Calculated properties

crystal & symmetry & case & method & remark & theoretical band-gap energy [eV] \\
\hline
tetragonal MoSiC$_{2}$ & P$\bar{4}$m2 & at 5 GPa & DFT-PBEsol & - & 0.00 \\
cubic Rb$_{2}$NaNF$_{6}$ & Fm$\bar{3}$m & on the lattice of Cs2NaNF6 & hybrid DFT (HSE06) & - & 4.19 \\
tetragonal Ti$_{2}$Cu$_{3}$ & P4/nmm & - & hybrid DFT (HSE06) & - & 0.00 \\
infinite-layer YNiO2 & P4/mmm & - & AM05+U & - & 0.00 \\
AuVO3 & R-3 & - & hybrid DFT (HSE06) & - & 1.58 \\
orthorhombic LiNbS$_{3}$ & Amm2 & - & hybrid DFT (HSE06) & - & 0.84 \\
monoclinic Ga$_{2}$Al$_{4}$P$_{5}$As & Cm & +1% biaxial strain in the (001) plane & mBJ & - & 2.23 \\
rhombohedral BaZrNi$_{2}$Sb$_{2}$ & R3m & - & revTPSS & - & 0.00 \\
tetragonal PrMnSi & P4/nmm & - & DFT (r2SCAN) & 4f levels left out & 0.00 \\
trigonal Nb$_{4}$V$_{2}$Mo$_{3}$ & P$\bar{3}$m1 & +2% biaxial strain in the (0001) plane & OFR2 & - & 0.00 \\
triclinic Mg$_{3}$ZnHg$_{2}$S$_{4}$Se$_{2}$ & P1 & - & evGW0@r²SCAN & - & 2.93 \\
orthorhombic Mn$_{3}$Al$_{3}$SiGe$_{2}$ & Fmm2 & - & MS2 & - & 1.14 \\
orthorhombic KUCuS$_{3}$ & Cmcm & +1% uniaxial strain along [001] & hybrid DFT (HSE06) & doubtful & 2.17 \\
trigonal V$_{4}$ZrS$_{10}$ & P$\bar{3}$m1 & -1% biaxial strain in the (0001) plane & DFT (LDA) & - & 0.00 \\
BaSrRhH5 & Imm2 & - & DD-PBE0 & - & 0.94 \\
rhombohedral CdMg$_{2}$S$_{2}$Se & R3m & - & hybrid DFT (HSE06) & - & 2.62 \\
triclinic SrAgAuSiTe$_{3}$Se & P1 & - & evGW@r²SCAN & - & 1.61 \\
orthorhombic Hf$_{7}$NbC$_{2}$N$_{2}$ & Pmm2 & - & BEEF-vdW & - & 0.00 \\
tetragonal ordered Al$_{0.8}$Ga$_{0.2}$N & I$\bar{4}$m2 & - & DFT (r2SCAN) & - & 3.80 \\
orthorhombic C$_{6}$H$_{15}$Cl$_{3}$CuN$_{2}$O & Pna2$_{1}$ & at 1 GPa & B1WC & - & 2.69 \\
Al2SSe2 & I41md & -1.2% uniaxial strain along [110] & PBE0 & - & 4.27 \\
MgSnCSe & C2 & - & HSE06@PBE & - & 0.93 \\
trigonal RuGe$_{4}$ & P3$_{1}$21 & - & hybrid DFT (HSE06) & - & 0.00 \\
trigonal Ir$_{2}$Rh$_{3}$Ag & P3m1 & +1.5% uniaxial strain along [0001], other dimensions held & DFT (r2SCAN) & - & 0.00 \\